Computed values

Mg₆AuGa, (100)-oriented film, about 7 Å thick ({110} on the underlying tetragonal axes), with Al for the outermost Mg; r²SCAN (remark: doubtful); average DOS within approximately ±0.2 eV of the Fermi level 0.526 states/eV per atom
TaPt₂ (I4/mmm), (001) surface, 12.6 Å film; HSE; calculated electronic band gap 0.0 eV
BaAg₂Ge₂ (I4/mmm), (100) surface, 9.1 Å film; optPBE-vdW (remark: doubtful: it includes the strain energy of another functional's geometry); surface energy γ 0.8 J m⁻²
NiAs-type ScTe (P63/mmc), Sb substituting for Sc, 1 in 18; HSE; average DOS within approximately ±0.4 eV of the Fermi level 0.522 states/eV per atom
Ge₂Si (C222₁); BLYP; calculated largest energy gap near the Fermi level 0.760 eV; calculated highest occupied to lowest unoccupied eigenvalue gap 0.760 eV
ordered Hf₀.₅Zr₀.₅As₀.₅P₀.₅ (P3̄m1), (112̄0) surface, 9.2 Å film; r2SCAN+SOC; average DOS within approximately ±0.2 eV of the Fermi level 0.417 states/eV per atom
Nb₃V (Fm3̄m); GGA-PBEsol; average DOS within approximately ±0.2 eV of the Fermi level 1.624 states/eV per atom; mean carrier speed at the Fermi energy 4.446 10⁵ m/s
Fe₇CoB₄ (Amm2), neutral Co on the Fe site (Co_Fe) (site 5 of 5), 36-atom cell, from the pure elements; AM05 (remark: doubtful: it includes the strain energy of another functional's geometry); formation energy 0.1 eV
Cu₂HfSe₃ (P2₁/m); r2SCAN+D3(BJ); cell parameter a 6.984 Å; unit-cell edge length b 3.741 Å; cell parameter along the c axis 9.925 Å; mass density 7.080 g cm⁻³; mean nearest-neighbor separation 2.462 Å; cell angle beta (conventional cell) 101.0 degrees
Ti₆As₂O (C2/m); HSE (remark: doubtful: it includes the strain energy of another functional's geometry); heat of formation -1.2 eV atom⁻¹
Ti₂Co₃Al (Cmmm); PET-OMat-S (machine-learned potential); lowest optical phonon frequency at Γ (imaginary shown as negative) 145.9 cm-1
Ta₂RhAl₃ (P6₃/mmc), Sc substitutional on Ta (Sc_Ta), 1 in 12; r2SCAN+SOC; average DOS within approximately ±0.4 eV of the Fermi level 0.567 states/eV per atom
VCdI₄ (C2/m); rVV10; magnetic moment per atom 0.5 μB per atom
TiAl₁₂ (Im3̄); PET-OMat-S (machine-learned potential); mean atomic volume 17 Å³/atom
La₃Pt₂Zn₄ (C2/m), neutral La self-interstitial (Laᵢ), 27-atom cell; r²SCAN; maximum host-atom displacement 1.715 Å
Cs₃BP₂ (C2/c); r²SCAN; calculated largest energy gap near the Fermi level 2.098 eV; calculated highest occupied to lowest unoccupied eigenvalue gap 2.098 eV
palladium (Pd) (R3̄m), (0001) surface, 13.6 Å film; HSEsol; calculated electronic band gap 0.0 eV [measured: bulk Pd (phase not stated): band gap = 0 eV (a metal, no gap)]
ordered Zn₀.₈Hg₀.₂Se₀.₂Te₀.₈ (P1); PET-OMat-S+D3(BJ) (machine-learned potential); S-wave velocity of the polycrystalline material 1.824 km/s; Debye characteristic temperature from elastic data 199.4 K
ZrFe₃B₂ (P6/mmm), S substitutional on B (S_B), 1 in 12; HSE (remark: doubtful: it includes the strain energy of another functional's geometry); substitution energy 0.4 eV
InGa₃Al₃P₇ (R3m), neutral vacancy on the Ga sublattice (V_Ga) (site 2 of 3), 42-atom cell; DFT-LDA (remark: doubtful); calculated largest energy gap near the Fermi level 0.764 eV
Mg₂Rh₃In (Cmmm), neutral vacancy on the In sublattice (V_In), 54-atom cell; DFT-LDA; average DOS within approximately ±0.4 eV of the Fermi level 0.664 states/eV per atom
Ti₄Fe (I4/m), (100) surface, 14.1 Å film; vdW-DF-cx; average DOS within approximately ±0.2 eV of the Fermi level 1.258 states/eV per atom
Y6Co2Zn (Immm), Mn substituting for Co (9-fold site), 1 in 8; r²SCAN (remark: doubtful); cell parameter a 9.319 Å; unit-cell edge length b 9.676 Å; cell parameter along the c axis 9.980 Å; mean shortest interatomic distance from the doping site 2.215 Å; volumetric strain based on volume per atom 2.690 %
Ru₃PtAl₄ (R3̄m), (112̄0) surface, 4.2 Å film; r2SCAN+SOC (remark: doubtful: it includes the strain energy of another functional's geometry); surface energy γ 2.5 J m⁻²